Q: What does r2SCAN give for InVO<sub>4</sub> [Cmcm]?
A: The electron effective mass is 2.70 electron masses.

Q: What does r2SCAN+rVV10 give for SiP<sub>4</sub>H<sub>8</sub> [P2<sub>1</sub>/c]?
A: The electron effective mass is 1.50 electron masses.

Task: estimate the r2SCAN result for Ba<sub>3</sub>(AsO<sub>4</sub>)<sub>2</sub> [R-3m].
Answer: electron effective mass 0.44 electron masses

Q: What does r2SCAN+U give for LaFe<sub>4</sub>Cm<sub>3</sub>O<sub>12</sub> [Pm]?
A: The electron effective mass is 11.00 electron masses.

Task: estimate the r2SCAN+U result for melilite-type K<sub>2</sub>CoV<sub>2</sub>O<sub>7</sub>.
Answer: electron effective mass 18.00 electron masses

Task: estimate the r2SCAN result for AuCrGeS3 [Cmcm].
Answer: electron effective mass 1.10 electron masses

Task: estimate the r2SCAN+rVV10 result for TlAgMgSe<sub>2</sub> [Cmme].
Answer: electron effective mass 0.30 electron masses

Task: estimate the r2SCAN result for AlAsO<sub>4</sub> [P2<sub>1</sub>].
Answer: electron effective mass 0.56 electron masses

Task: estimate the r2SCAN result for BiCuPdSe<sub>3</sub> [P2<sub>1</sub>2<sub>1</sub>2<sub>1</sub>].
Answer: electron effective mass 0.41 electron masses

Q: What does r2SCAN give for Ce<sub>2</sub>Fe<sub>2</sub>O<sub>5</sub>S<sub>2</sub> [I4/mmm]?
A: The electron effective mass is 4.00 electron masses.

Task: estimate the r2SCAN+rVV10 result for C<sub>13</sub>H<sub>13</sub>N<sub>3</sub>O [Pc].
Answer: electron effective mass 9.10 electron masses

Task: estimate the r2SCAN+rVV10 result for NbSeO<sub>5</sub> [P1].
Answer: electron effective mass 3.10 electron masses